Calculated properties

Crystal  Symmetry  Theory  Shear modulus [GPa]  Young's modulus [GPa]
nickel cobalt oxide Ni7Co2O9  Fm-3m, no. 225  DFT (r2SCAN)  92  241
titanium tungsten oxide Ti2WO7  P21/m, no. 11  r2SCAN+rVV10  64  160
RbNaSr2Ir6Si6  P4mm, no. 99  r2SCAN+rVV10  40  99
lithium bismuth zinc oxide Li3BiZn2O6  C2/m, no. 12  DFT (r2SCAN)  56  144